{"formula": "ErHf3Ru4", "sg": "Im-3m", "xc": "r²SCAN", "remark": "4f moments left out", "net moment [μB/atom]": 0.00}
{"formula": "bismuth pyrotitanate", "sg": "No. 122", "xc": "r²SCAN+rVV10", "net moment [μB/atom]": 0.00}